[r2SCAN meta-GGA] (100) monoclinic HfSe2SnTe2 surface (C2/m), thickness t = 12.5 Å (remark: doubtful: it includes the strain energy of another functional's geometry): surface energy per unit area = 0.0 J m-2
[DFT (PBEsol)] LaCo2Ga5 (Immm), (010) surface, 17.1 Å film: surface energy per unit area = 1.5 J m-2
[SevenNet-0 (machine-learned potential)] (110) tetragonal IrNb5Rh4 surface (P4/mmm), thickness t = 4.0 Å: surface energy per unit area = 1.7 J m-2
[r2SCAN meta-GGA] (11-20) trigonal GaGeY surface (P3m1), thickness t = 8.2 Å (remark: doubtful: the cells may differ in a second way, such as a distortion that only some of them made, so their differences needn't come from the stated change): surface energy per unit area = 0.9 J m-2
[DFT (PBEsol)] (010) laurionite-type BaClHO surface, thickness t = 11.9 Å: surface energy per unit area = 0.3 J m-2
[PET-OMat-S+D3(BJ) (machine-learned potential)] (100) tetragonal As3In5P2 surface (I-4m2), thickness t = 4.2 Å: surface energy per unit area = 0.6 J m-2
[r2SCAN meta-GGA] (10-10) rhombohedral copper disulfide surface (R-3m), thickness t = 8.4 Å (remark: doubtful: the cells may differ in a second way, such as a distortion that only some of them made, so their differences needn't come from the stated change): surface energy per unit area = 0.4 J m-2
[DFT-LDA] MgSc2Sn2 (P4/mbm), (100) surface, 3.7 Å film (remark: doubtful: it includes the strain energy of another functional's geometry): surface energy per unit area = 1.3 J m-2
[SOGGA] (001) alpha-gallium dibromide surface, thickness t = 5.0 Å (remark: doubtful: it includes the strain energy of another functional's geometry): surface energy per unit area = 0.0 J m-2
[DFT (PBEsol)] (100) copper molybdate-III surface, thickness t = 9.3 Å (remark: not the ground state): surface energy per unit area = 2.4 J m-2
[HSE06 hybrid DFT] (010) monoclinic Ag2GeSr2 surface (C2/c), thickness t = 6.0 Å (remark: doubtful: it includes the strain energy of another functional's geometry): surface energy per unit area = 0.7 J m-2
[vdW-DF-C09] (101) tetragonal AuCa4Pt surface (P4/mmm), thickness t = 12.1 Å: surface energy per unit area = 0.8 J m-2
[r²SCAN+rVV10] (101) tetragonal Co4Ti5W surface (P4/mmm), thickness t = 11.8 Å: surface energy per unit area = 3.1 J m-2
[EAM (force field)] (101) θ-Al2Cu surface (I4/mcm), thickness t = 5.6 Å: surface energy per unit area = 1.2 J m-2
[MACE-MPA-0 (machine-learned potential)] CdTe (Pbca), (010) surface, 13.8 Å film: surface energy per unit area = 0.1 J m-2
[SG4] (110) monoclinic CTaZr surface (C2/m), thickness t = 12.1 Å (remark: doubtful: it includes the strain energy of another functional's geometry): surface energy per unit area = 3.0 J m-2
[HSE06 hybrid DFT] (10-10) hexagonal silver fluoride surface (P63/mmc), thickness t = 10.6 Å (remark: doubtful: it includes the strain energy of another functional's geometry): surface energy per unit area = 0.3 J m-2
[r2SCAN meta-GGA] In3Sn (Pm-3m), (111) surface, 10.8 Å film: surface energy per unit area = 0.4 J m-2
[DFT (PBEsol)] CaIrGa3 (I4mm), (100) surface, 8.4 Å film: surface energy per unit area = 1.0 J m-2
[HSE06 hybrid DFT] (010) double perovskite MnNiO6Sc2 surface, thickness t = 10.7 Å (remark: not the ground state): surface energy per unit area = 1.6 J m-2
[MS-PBEl] (10-10) hexagonal Be2Ru surface (P63/mmc), thickness t = 7.5 Å (remark: doubtful: it includes the strain energy of another functional's geometry): surface energy per unit area = 3.1 J m-2
[HSE03] (11-20) hexagonal Co2IrNi surface (P-6m2), thickness t = 6.5 Å (remark: doubtful: it includes the strain energy of another functional's geometry): surface energy per unit area = 1.9 J m-2
[CHGNet 0.3.0 (machine-learned potential)] (10-10) hexagonal AgDySn surface (P63mc), thickness t = 4.1 Å: surface energy per unit area = 0.7 J m-2
[r2SCAN meta-GGA] (10-10) rhombohedral MgPb3S4 surface (R-3m), thickness t = 5.8 Å: surface energy per unit area = 0.5 J m-2
[r2SCAN meta-GGA] (001) monoclinic Au9Mg2 surface (C2/m), thickness t = 12.4 Å: surface energy per unit area = 1.1 J m-2
[vdW-DF3-opt1] (001) orthorhombic H4PtSr surface (Immm), thickness t = 7.0 Å: surface energy per unit area = 0.4 J m-2
[r2SCAN meta-GGA] (001) orthorhombic iron monoaluminide surface (Imma), thickness t = 4.1 Å: surface energy per unit area = 1.7 J m-2
[r2SCAN meta-GGA] (100) orthorhombic Co3Ni surface (Pmmn), thickness t = 11.9 Å: surface energy per unit area = 2.3 J m-2
[PET-MAD-S 1.6 (machine-learned potential)] (100) tetragonal AsScTe surface (P4/nmm), thickness t = 3.9 Å: surface energy per unit area = 0.4 J m-2
[HISS] (100) tetragonal LaNbOP surface (P4/nmm), thickness t = 6.0 Å (remark: doubtful: it includes the strain energy of another functional's geometry): surface energy per unit area = 1.6 J m-2
[LAK] (11-20) rhombohedral CdMgSe2 surface (R-3m), thickness t = 3.9 Å (remark: doubtful: it includes the strain energy of another functional's geometry): surface energy per unit area = 0.4 J m-2
[PET-MAD-S 1.6 (machine-learned potential)] (10-10) hexagonal CaCu2Ge surface (P63/mmc), thickness t = 7.1 Å: surface energy per unit area = 1.3 J m-2